First-principles data

Within ωB97X-D3(BJ), gaseous GeF2(NH2)2⁺ (doublet, cation of: diaminodifluorogermane) is found to have a Ge-F distance (center to ligand) of 1.690 Å, a shortest Ge-N distance (center to ligand) of 1.752 Å, a longest Ge-N distance (center to ligand) of 1.973 Å, a F-Ge-F angle of 115 degrees, a smallest F-Ge-N angle of 97 degrees and a largest F-Ge-N angle of 118 degrees. The copper–vacancy complex (Cu_Zn–v_Zn) in zinc oxide (charge 0, spin 3/2, about C1 symmetry, nucleus: O with 1 Cu at 1.94 Å and 3 Zn at 1.94 to 2.01 Å, 1.94 Å from the atom with the most spin) was studied in r2SCAN on HSE06 geometries (remark: another electronic state than HSE06's; sensitive to the k-mesh; the sign means little, as η is near 1), where its quadrupole coupling eQVzz/h of ¹⁷O equals 1.11 MHz. Within scalar-relativistic ωB97M-V, an isolated pair of neutral Tc and La atoms (lowest electronic state found, spin-unrestricted) (remark: unlike r2SCAN's) is found to have a net number of unpaired spins (0.7 Å apart) of 2. the reaction MoCp2* → Mo(cyclo[CCHCHCHCH])(Cp)* + H* on Si-terminated tetragonal MoSi2(112) was studied in RPBE//rev-vdW-DF2 (remark: this method puts whole depositions too far uphill), where its reaction energy (each species adsorbed separately) equals -0.94 eV. Ru(acac)(CO) adsorbed on Ru(0001) (acac: acetylacetonate) was studied in optB88-vdW//rev-vdW-DF2 (remark: the same calculation in rev-vdW-DF2 missed its lab check), where its formation energy (against Ru(s), CH4(g), H2O(g) and H2(g)) equals 5.32 eV. the aqueous conversion of [Fe(CH2O2)(OH)(H2O)4]²⁺ (octahedral, sextet, ligand bound by 1 carboxyl O, protonated at carboxyl O) to [Fe(CHO2)(H2O)5]²⁺ (octahedral, sextet, ligand bound by 1 carboxyl O) (balanced by liquid water; ligand, in any protonation state: formate) was studied in r2SCAN-D4/SMD//B3LYP-D4 with no outer waters (remark: not checked against measurements), where its standard Gibbs energy change at 25 °C equals -2.2 kJ/mol. Within HSE06 on r2SCAN geometries, an H atom (neighbours Zn at 1.71 Å (which has 3 O), Zn at 2.00 Å (5 O); nearest O at 2.22 and 2.42 Å) with the most spin in its sphere at interstitial H (charge 0; as H on metal; nearest metals Zn at 1.7 Å, Zn at 2.0 Å, Ga at 2.7 Å, Zn at 2.9 Å and In at 3.2 Å) in a-InGaZnO4 (remark: a learned potential made the glass; this form is never the stable one in HSE06) is found to have an isotropic ¹H hyperfine coupling of 969 MHz, a principal ¹H hyperfine value (smallest in size) of 965 MHz, a principal ¹H hyperfine value (middle in size) of 969 MHz and a principal ¹H hyperfine value (largest in size) of 974 MHz. a 4-layer stack of GaSe in AbbA BccB CaaC AbbA stacking (atomic planes listed from the bottom, A/B/C for anions and a/b/c for cations) was studied in optB86b-vdW (remark: not checked against measurements), where its mean electrostatic potential at layer 2's atoms minus layer 1's (from the bottom) equals -12.6 mV, its mean electrostatic potential at layer 3's atoms minus layer 2's (from the bottom) equals -23.4 mV and its mean electrostatic potential at layer 4's atoms minus layer 3's (from the bottom) equals -35.0 mV. Within r2SCAN-D4//PBE0-D3(BJ), the gas-phase reaction Cu(acac)2 → Cu(acac)(CH3) + CH3C(O)CHCO (acac: acetylacetonate) (remark: not checked against measurements) is found to have a reaction enthalpy at 298 K of 259.1 kJ/mol. gaseous PtF6 (at 10 Pa with 100 Pa N2 as the bath gas) was studied in unimolecular rate theory on PBE0-D3(BJ) (remark: the same calculation in ωB97M-V missed its lab check on main-group rates; spin-orbit coupling is treated only roughly), where its log10 of an upper bound on the total one-step unimolecular decomposition rate in s⁻¹ (100 °C) equals -10.9, its log10 of an upper bound on the total one-step unimolecular decomposition rate in s⁻¹ (200 °C) equals -5.3, its log10 of an upper bound on the total one-step unimolecular decomposition rate in s⁻¹ (300 °C) equals -1.9, its log10 of an upper bound on the total one-step unimolecular decomposition rate in s⁻¹ (400 °C) equals 0.3 and its temperature at which an upper bound on the total one-step unimolecular decomposition rate reaches 0.01 s⁻¹ equals 295 °C. Within r2SCAN, 4H-SiC (space group P6₃mc) in which Sb replaces 2.78% of the Si atoms (1.3×10²¹ cm⁻³) (dopants: neutral and periodic, site: quasi-cubic, neighbors: 4 C, lattice: undoped r2SCAN, site symmetry: 3m, SOC: off) (remark: not checked against measurements; another form is close in energy, and other methods may prefer it) is found to have a number of free electrons per dopant of 1. Within r2SCAN, a free-standing 0.69 nm thick (112) film of Al3Ti (I4/mmm) (D022 structure, 3 atomic layers) (remark: not checked against measurements; magnetic here, unlike the bulk, perhaps spuriously) is found to have an excess energy over the bulk crystal (0 K) of 0.464 eV/atom and an excess energy per nominal surface area (0 K) of 1.63 J/m². Within r2SCAN, NiPdTe (Pnma, orthorhombic) (r²SCAN geometry, b < c < a setting) is found to have a ballistic conductance per area (across the (111) plane) of 0.499 ×10¹⁵ S/m². the gas-phase dissociation V(SH)3 → V(SH)2 + SH was studied in B2GP-PLYP-D3(BJ)//ωB97X-D3(BJ) (remark: not checked against measurements), where its bond dissociation energy at 0 K equals 2.88 eV. the gas-phase dissociation WSF4 → WSF3 + F was studied in ωB97M-V//ωB97X-D3(BJ) (remark: not checked against measurements), where its bond dissociation energy at 0 K equals 5.31 eV. Within LAK on r2SCAN geometries, an O atom (bonded to 1 Ga and 2 Zn at 1.82 to 1.97 Å) in amorphous multicomponent oxide with In, Ga and Zn cations in a mole ratio of 2:2:1 (pristine, quenched model 6) (remark: such values missed their lab check; a learned potential made the glass) is found to have a quadrupole coupling C_Q of ¹⁷O of 3.95 MHz.